rev-vdW-DF2 gives rhombohedral MnBi2Te4 (R-3m, no. 166) a net spin moment of 0.71 μB/atom. DFT-PBE predicts that a (001) thin film of MoAs (molybdenum monoarsenide) (~10 Å thick, outermost Mo replaced by Fe) has a net spin moment of 0.40 μB/atom. DFT-PBE gives cubic MnNiAlSi (F-43m, no. 216) a net spin moment of 0.07 μB/atom. RPBE predicts that Ti3CrMo2N6 (P-6) has a net spin moment of 0.04 μB/atom. DFT-PBE gives cubic MoCoSi (F-43m, no. 216) a net spin moment of 0.25 μB/atom. LAK predicts that cubic Li3GdAg4 (Im-3m, no. 229) has a net spin moment of 0.97 μB/atom. DFT-PBEsol predicts that a (111) slab of cubic CoCu3 (Pm-3m, no. 221) (t_film = 8.2 Å) has a net spin moment of 0.33 μB/atom. DFT-PBEsol predicts that a (111) thin film of Ni (nickel) (~14 Å thick, outermost Ni replaced by Fe) has a net spin moment of 1.11 μB/atom. DFT-PBEsol predicts that VCrSe2 (P-3m1) (remark: not the ground state) has a net spin moment of 1.24 μB/atom. DFT-PBEsol gives a (110) slab of orthorhombic IrCo2Ag (Pmmm, no. 47) (t_film = 6.4 Å) a net spin moment of 1.10 μB/atom. DFT-PBE gives CoPd (R-3m) a net spin moment of 1.06 μB/atom. In experiments on CoPd (phase not stated), the saturation moment per atom is 1.16 μB. revPBE predicts that a (001) slab of α-manganese monosulfide (Fm-3m, no. 225) (t_film = 20.4 Å) (remark: not the ground state) has a net spin moment of 2.33 μB/atom.